First-principles data

When rock salt MgO is calculated with PET-OMat-S (machine-learned potential), the longitudinal sound velocity vl (polycrystalline) is 9.420 km/s, the transverse wave speed cT in a polycrystalline solid is 5.794 km/s and the Debye temperature (elastic) is 894.4 K. Experiment gives MgO (Fm-3m) a longitudinal speed of sound of 9.709 km/s (rock salt, 293 K, Hill average of single-crystal constants, resonance), a transverse speed of sound of 6.041 km/s (periclase, single crystal, 298 K, isotropic average from single-crystal data) and a Debye temperature of 946 K (limit as T approaches 0 K).